Relaxed structures from a DFT study of the etch step (*O)3SiF + HF(g) → (*O)2SiF2 + *OH (HF breaking the Si-O back bond) on amorphous SiO2 with 4.1 F per nm²

They can include metastable forms, forms that only their symmetry keeps from distorting, and reference structures, such as a clean host or a free molecule. Many lattices were held, and may come from another functional. Learned potentials proposed many of the starting structures, and made any amorphous part.

A slab (7 F, 7 H, 54 O and 29 Si atoms), relaxed in r2SCAN+rVV10 with the first 34 atoms held:
97
Lattice="12.0481 0 0 -0.1842 12.0409 0 0 0 25" pbc="T T F"
H 6.495 8.504 6
H 1.397 2.37 6.221
H 5.891 4.253 6.189
H 11.44 11.547 6.235
O 0.269 11.591 6.618
O 0.771 2.226 6.933
O 8.161 3.645 7.092
H 10.633 4.226 7.212
Si 6.606 3.958 7.436
Si 6.571 8.685 7.449
Si 0.771 0.764 7.654
O 7.192 10.182 7.744
H 2.94 4.14 7.884
Si 9.444 3.98 8.027
O 5.941 2.668 8.148
O 7.549 7.546 8.092
O 5.076 8.57 8.086
O 2.237 0.405 8.21
O 6.488 5.182 8.481
O 9.145 0.083 8.704
O 11.695 0.874 8.784
O 9.067 5.368 8.81
O 3.884 10.753 8.875
O 9.703 2.679 8.951
Si 7.654 6.183 8.968
Si 7.948 10.878 9.001
Si 3.326 0.06 9.347
Si 10.2 1.178 9.301
Si 4.285 9.267 9.312
O 8.806 9.659 9.647
O 2.968 8.441 9.835
O 6.863 11.426 10.101
O 5.329 9.28 10.562
O 2.308 11.819 10.685
Si 3.016 4.298 9.329
O 2.996 5.894 9.465
O 4.47 1.166 9.66
Si 5.355 2.52 9.66
O 4.396 3.765 9.972
O 1.816 3.579 10.149
O 7.303 6.451 10.52
Si 2.844 7.023 10.577
O 6.554 2.62 10.767
O 10.341 1.099 10.904
Si 9.178 9.473 11.222
O 1.4 6.805 11.29
O 11.734 3.294 11.534
O 10.656 10.01 11.501
O 4.126 7.033 11.585
Si 1.309 3.313 11.668
O 9.003 7.956 11.735
Si 7.098 11.486 11.709
O 9.051 3.179 11.781
Si 10.474 2.37 11.911
Si 4.965 8.396 11.92
Si 7.622 2.431 11.958
Si 7.657 7.08 11.956
Si 1.995 0.285 12.134
O 7.958 0.86 12.067
O 8.139 10.338 12.102
O 1.92 1.909 12.216
O 0.312 11.795 12.34
O 6.402 7.952 12.522
O 1.698 4.578 12.633
Si 1.174 6.115 12.747
O 5.842 11.357 12.729
Si 11.409 10.596 12.804
O 3.994 9.259 12.877
F 4.413 3.122 12.984
O 7.974 5.922 13.032
H 5.301 3.136 13.278
O 11.701 6.109 13.345
O 0.221 9.341 13.348
O 2.732 11.607 13.262
O 10.751 1.834 13.399
O 7.056 2.802 13.457
O 1.923 7.175 13.74
O 10.359 11.255 13.873
Si 3.347 10.277 13.962
Si 1.131 8.469 14.369
Si 5.889 11.379 14.371
Si 10.284 0.714 14.452
Si 8.525 5.682 14.517
F 9.148 4.232 14.584
O 8.756 1.078 14.831
Si 7.38 1.913 14.814
O 6.194 0.834 14.936
Si 11.294 6.485 14.888
O 9.697 6.708 14.935
O 2.266 9.49 14.887
F 7.119 10.522 14.851
O 4.537 10.745 14.942
O 0.058 7.799 15.398
F 7.348 5.786 15.539
F 11.147 0.854 15.756
F 11.672 5.277 15.823
F 7.285 2.886 16.033

A slab (7 F, 7 H, 54 O and 29 Si atoms), relaxed in r2SCAN+rVV10 with the first 34 atoms held:
97
Lattice="12.0481 0 0 -0.1842 12.0409 0 0 0 25" pbc="T T F"
H 6.495 8.504 6
H 1.397 2.37 6.221
H 5.891 4.253 6.189
H 11.44 11.547 6.235
O 0.269 11.591 6.618
O 0.771 2.226 6.933
O 8.161 3.645 7.092
H 10.633 4.226 7.212
Si 6.606 3.958 7.436
Si 6.571 8.685 7.449
Si 0.771 0.764 7.654
O 7.192 10.182 7.744
H 2.94 4.14 7.884
Si 9.444 3.98 8.027
O 5.941 2.668 8.148
O 7.549 7.546 8.092
O 5.076 8.57 8.086
O 2.237 0.405 8.21
O 6.488 5.182 8.481
O 9.145 0.083 8.704
O 11.695 0.874 8.784
O 9.067 5.368 8.81
O 3.884 10.753 8.875
O 9.703 2.679 8.951
Si 7.654 6.183 8.968
Si 7.948 10.878 9.001
Si 3.326 0.06 9.347
Si 10.2 1.178 9.301
Si 4.285 9.267 9.312
O 8.806 9.659 9.647
O 2.968 8.441 9.835
O 6.863 11.426 10.101
O 5.329 9.28 10.562
O 2.308 11.819 10.685
Si 3.012 4.296 9.329
O 3.004 5.891 9.466
O 4.471 1.164 9.66
Si 5.359 2.517 9.661
O 4.382 3.749 9.99
O 1.804 3.584 10.146
O 7.309 6.457 10.519
Si 2.849 7.023 10.577
O 6.543 2.626 10.776
O 10.35 1.102 10.904
Si 9.181 9.482 11.223
O 1.405 6.797 11.286
O 10.661 10.025 11.495
O 11.739 3.286 11.558
O 4.13 7.032 11.584
Si 1.31 3.314 11.669
O 9.009 7.965 11.738
Si 7.101 11.498 11.71
O 9.049 3.185 11.768
Si 10.462 2.371 11.915
Si 4.972 8.395 11.921
O 7.962 0.872 12.046
Si 7.611 2.446 11.978
Si 7.667 7.081 11.958
Si 2.004 0.288 12.136
O 8.146 10.351 12.102
O 1.964 1.921 12.216
O 0.317 11.816 12.35
O 6.408 7.95 12.521
O 1.722 4.577 12.631
Si 1.183 6.115 12.747
O 5.847 11.366 12.731
Si 11.416 10.605 12.798
O 3.996 9.258 12.874
O 7.994 5.923 13.027
O 11.712 6.098 13.345
O 0.234 9.351 13.332
O 2.744 11.612 13.26
O 10.738 1.829 13.406
O 7.076 2.812 13.465
O 1.929 7.181 13.733
O 10.367 11.251 13.877
Si 3.357 10.277 13.962
Si 10.238 0.704 14.436
Si 1.135 8.476 14.361
Si 5.894 11.391 14.378
Si 8.537 5.67 14.513
F 9.178 4.227 14.577
O 8.718 1.057 14.805
Si 7.354 1.93 14.815
F 7.129 10.537 14.848
O 6.167 0.848 14.938
Si 11.304 6.484 14.889
O 9.707 6.699 14.934
O 2.268 9.497 14.883
O 4.545 10.739 14.941
O 0.059 7.809 15.384
F 7.359 5.769 15.532
F 11.072 0.852 15.779
F 11.704 5.286 15.826
F 7.296 2.893 16.041
H 10.011 0.985 17.366
F 9.21 0.952 17.829

A slab (7 F, 7 H, 54 O and 29 Si atoms), relaxed in r2SCAN+rVV10 with the first 34 atoms held:
97
Lattice="12.0481 0 0 -0.1842 12.0409 0 0 0 25" pbc="T T F"
H 6.495 8.504 6
H 1.397 2.37 6.221
H 5.891 4.253 6.189
H 11.44 11.547 6.235
O 0.269 11.591 6.618
O 0.771 2.226 6.933
O 8.161 3.645 7.092
H 10.633 4.226 7.212
Si 6.606 3.958 7.436
Si 6.571 8.685 7.449
Si 0.771 0.764 7.654
O 7.192 10.182 7.744
H 2.94 4.14 7.884
Si 9.444 3.98 8.027
O 5.941 2.668 8.148
O 7.549 7.546 8.092
O 5.076 8.57 8.086
O 2.237 0.405 8.21
O 6.488 5.182 8.481
O 9.145 0.083 8.704
O 11.695 0.874 8.784
O 9.067 5.368 8.81
O 3.884 10.753 8.875
O 9.703 2.679 8.951
Si 7.654 6.183 8.968
Si 7.948 10.878 9.001
Si 3.326 0.06 9.347
Si 10.2 1.178 9.301
Si 4.285 9.267 9.312
O 8.806 9.659 9.647
O 2.968 8.441 9.835
O 6.863 11.426 10.101
O 5.329 9.28 10.562
O 2.308 11.819 10.685
Si 3.011 4.299 9.329
O 3.012 5.894 9.468
O 4.472 1.163 9.659
Si 5.357 2.516 9.66
O 4.381 3.748 9.99
O 1.801 3.593 10.146
O 7.307 6.456 10.518
Si 2.852 7.025 10.58
O 6.538 2.622 10.779
O 10.341 1.1 10.904
Si 9.188 9.487 11.221
O 1.404 6.794 11.284
O 11.732 3.284 11.548
O 10.665 10.033 11.496
O 4.131 7.035 11.591
Si 1.304 3.316 11.667
O 9.017 7.967 11.73
Si 7.102 11.495 11.709
O 9.042 3.189 11.762
Si 10.456 2.372 11.912
Si 7.666 7.099 11.944
Si 4.966 8.402 11.929
Si 7.608 2.445 11.976
Si 2.005 0.29 12.137
O 7.955 0.871 12.062
O 8.149 10.351 12.101
O 1.961 1.924 12.211
O 0.316 11.822 12.356
O 6.417 7.972 12.511
O 1.704 4.578 12.636
Si 1.176 6.119 12.747
O 5.847 11.356 12.727
Si 11.407 10.618 12.807
O 3.979 9.281 12.851
O 7.989 5.938 13.019
O 0.215 9.36 13.35
O 2.744 11.623 13.267
O 10.716 1.847 13.407
O 11.702 6.103 13.351
O 7.083 2.819 13.468
O 1.915 7.191 13.73
O 10.349 11.27 13.87
Si 3.355 10.28 13.962
Si 1.132 8.485 14.364
Si 5.895 11.38 14.37
Si 10.257 0.723 14.461
Si 8.525 5.721 14.506
F 9.104 4.264 14.65
Si 7.359 1.928 14.811
F 7.13 10.529 14.848
O 6.18 0.838 14.929
O 8.734 1.079 14.856
Si 11.299 6.499 14.89
O 9.7 6.733 14.934
O 2.262 9.507 14.884
O 4.545 10.741 14.94
F 4.903 7.308 14.955
H 5.659 6.853 15.242
O 0.06 7.813 15.394
F 7.31 5.901 15.501
F 11.131 0.86 15.759
F 11.66 5.296 15.835
F 7.255 2.889 16.045
